Formula	Space group	System	Functional	Remark	Result
CuGeP2	Cm	-	DFT-PBEsol	-	atomic volume 18.5 Å³ per atom
L12 Pt3Sn	-	under uniaxial strain of -1% in the [111] direction	HSE12s	-	density of states within about 0.2 eV of the Fermi energy 0.226 states/eV per atom; mean Fermi speed 3.982 10⁵ m/s; strain energy 1.270 meV per atom; σ_uniaxial (tensile > 0) -2.510 GPa
Rh2Cu3 intermetallic	R-3m	-	DFT-r2SCAN	-	calculated energy gap 0.00 eV
MnCo2Pb intermetallic	Fm-3m	under uniaxial strain of +1.5% in the [001] direction	MS-B86bl	-	atomic volume 14.0 Å³ per atom
V5CrFe4	P4/mmm	-	DFT-PBEsol	-	E_form -0.17 eV per atom
Al8 As1 N4 P3	Cm	under uniaxial strain of +2.25% in the [010] direction	DFT-PBEsol	-	atomic volume 15.0 Å³ per atom
CoSbTe	Pmn21	on the lattice of IrSbTe	DFT-HSE06	-	calculated energy gap 0.00 eV
C1 Hg1 N2	P21/c	-	DFT (LDA)	-	mh* (harmonic average over directions) 1.152 m0
normal spinel MgAl2O4	-	(110)-plane biaxial strain: -1%	SCAN	-	electron effective mass m* 0.39 m0
TbPtC2 (terbium platinum carbide)	Amm2	under uniaxial strain of +2% in the [100] direction	HSE12s	-	density of states within about 0.2 eV of the Fermi energy 0.206 states/eV per atom; spin polarization near the Fermi level 17.91 %; largest atomic spin magnetic moment 6.051 Bohr magnetons
Ca2 Ge1 Se4	Cmmm	-	SevenNet-l3i5 (machine-learned potential)	-	atomic volume 28.2 Å³ per atom
As3 B4 Ga1 P1 Sb1	P1	pressure: 6 GPa	DFT-HSE06	-	calculated energy gap 1.48 eV
NiCu4Ag2In2 intermetallic	C2/m	-	DFT-HSE06	-	atomic volume 15.1 Å³ per atom
ScInBr6 (scandium indium bromide)	Fm-3m	-	PET-MAD-S 1.6+D3(BJ) (machine-learned potential)	-	lowest optical phonon frequency at Γ (imaginary shown as negative) -57.25 cm⁻¹
ordered Ga0.2Al0.8As	I-4m2	-	r²SCAN+rVV10	doubtful	electron effective mass m* 0.32 m0
As2 Ga5 N2 P1	R3m	(0001)-plane biaxial strain: -0.8%	DFT-r2SCAN	-	atomic volume 17.3 Å³ per atom